Calculated properties

tetragonal ZrTiSi (space group I4/mmm) (+2.4% biaxial strain in the (001) plane) was studied in r2SCAN, where its relative change in the (001) interplanar spacing equals -1.276 %.

tetragonal ordered Hf₁.₅Ti₀.₅Pd (space group P4mm) (-2.4% biaxial strain in the (001) plane) was studied in r2SCAN, where its relative change in the (001) interplanar spacing equals 4.104 %.

tetragonal Ti₂CuGe (space group P4/mmm) (+1% biaxial strain in the (001) plane) was studied in r2SCAN, where its relative change in the (001) interplanar spacing equals -1.262 %.

Within HSE06, tetragonal AgHg₂GaS₄ (space group I-42m) (+2% biaxial strain in the (001) plane) is found to have a relative change in the (001) interplanar spacing of -2.928 %.

Within r2SCAN, CaWO4 (space group I41/a) (-0.75% biaxial strain in the (001) plane) is found to have a relative change in the (001) interplanar spacing of 0.551 %.

Within r2SCAN, tetragonal Nb₄Mn (space group I4/m) (+2% biaxial strain in the (001) plane) is found to have a relative change in the (001) interplanar spacing of -1.945 %.

Within r2SCAN, tetragonal YTaAs (space group I4/mmm) (+0.75% biaxial strain in the (001) plane) is found to have a relative change in the (001) interplanar spacing of -0.465 %.

Within r2SCAN, tetragonal InAl₂P₃ (space group I-4m2) (-1% biaxial strain in the (001) plane) is found to have a relative change in the (001) interplanar spacing of 1.019 %.

hafnon (HfSiO₄) (-1.5% biaxial strain in the (001) plane) was studied in r2SCAN, where its relative change in the (001) interplanar spacing equals 0.999 %.

tetragonal RbK₂ReO₄ (space group I-4) (-1.6% biaxial strain in the (001) plane) was studied in HSE06, where its relative change in the (001) interplanar spacing equals 2.800 %.

Within r2SCAN, PbSnSe2 (space group P4/mmm) (-0.8% biaxial strain in the (001) plane) is found to have a relative change in the (001) interplanar spacing of 0.164 %.

tetragonal TiGeO₄ (space group I-4m2) (-2% biaxial strain in the (001) plane) was studied in r2SCAN, where its relative change in the (001) interplanar spacing equals 2.395 %.

tetragonal ordered GaP₀.₂As₀.₈ (space group I-4m2) (+1.6% biaxial strain in the (001) plane) was studied in HSE06, where its relative change in the (001) interplanar spacing equals -1.367 %.

TiAl3-type TaPd₃ (+1.5% biaxial strain in the (001) plane) was studied in r2SCAN, where its relative change in the (001) interplanar spacing equals -1.582 %.

Within r2SCAN, tetragonal AgCu₈ (space group I4/mmm) (+0.8% biaxial strain in the (001) plane) is found to have a relative change in the (001) interplanar spacing of -1.196 %.

Within r2SCAN, LaRu2SiAs (space group I4mm) (+0.5% biaxial strain in the (001) plane) is found to have a relative change in the (001) interplanar spacing of -0.481 %.

Within r2SCAN, tetragonal Cs₂CaI₄ (space group I4/mmm) (+1.6% biaxial strain in the (001) plane) is found to have a relative change in the (001) interplanar spacing of -0.782 %.

Within r2SCAN, CoPdCu2N (space group P4/mmm) (-3% biaxial strain in the (001) plane) (remark: doubtful: the cells may be in different spin or electronic states, so their differences needn't come from the stated change) is found to have a relative change in the (001) interplanar spacing of 3.213 %.

tetragonal ordered Ag₂AuTa₀.₅Nb₀.₅S₄ (space group P-4m2) (-3% biaxial strain in the (001) plane) was studied in HSE06, where its relative change in the (001) interplanar spacing equals 1.018 %.

Within r2SCAN, SnGeSi4 (space group I-4m2) (-2.25% biaxial strain in the (001) plane) is found to have a relative change in the (001) interplanar spacing of 1.667 %.

Within r2SCAN, monoclinic SiO₂ (space group P2₁/c) (-1.6% biaxial strain in the (001) plane) (remark: doubtful: two programs disagree under PBEsol) is found to have a relative change in the (001) interplanar spacing of 0.485 %.

Within r2SCAN, tetragonal Pt₅Au (space group P4/mmm) (+2.4% biaxial strain in the (001) plane) is found to have a relative change in the (001) interplanar spacing of -3.863 %.

tetragonal YCu₄Zn₂ (space group I4/mmm) (+2.25% biaxial strain in the (001) plane) was studied in r2SCAN, where its relative change in the (001) interplanar spacing equals -1.256 %.

Zr2CuAs4 (space group P-4m2) (-1.5% biaxial strain in the (001) plane) was studied in r2SCAN, where its relative change in the (001) interplanar spacing equals 1.956 %.

Within r2SCAN, tetragonal ordered TiPtGe₀.₅Si₀.₅ (space group P-4m2) (-2.4% biaxial strain in the (001) plane) is found to have a relative change in the (001) interplanar spacing of 2.992 %.

linzhiite (FeSi₂) (-1.6% biaxial strain in the (001) plane) was studied in r2SCAN, where its relative change in the (001) interplanar spacing equals 0.691 %.

Within r2SCAN, tetragonal GaAl₄N₂P₃ (space group I-4m2) (-1.2% biaxial strain in the (001) plane) is found to have a relative change in the (001) interplanar spacing of 1.422 %.

Within r2SCAN, tetragonal Al₂TeSe₄ (space group I4/m) (-1% biaxial strain in the (001) plane) is found to have a relative change in the (001) interplanar spacing of 0.292 %.

tetragonal Al₃BN₂P₂ (space group P-4m2) (+1.6% biaxial strain in the (001) plane) was studied in HSE06, where its relative change in the (001) interplanar spacing equals -1.729 %.

Within HSE06, tetragonal MgTl₂SiSe₄ (space group I-42m) (+1% biaxial strain in the (001) plane) is found to have a relative change in the (001) interplanar spacing of -0.325 %.

Cs2Na2Mg4SbAs3 (space group I4mm) (-2.4% biaxial strain in the (001) plane) was studied in r2SCAN, where its relative change in the (001) interplanar spacing equals 1.801 %.

Within r2SCAN, In2BP3 (space group I-4m2) (-1% biaxial strain in the (001) plane) is found to have a relative change in the (001) interplanar spacing of 0.749 %.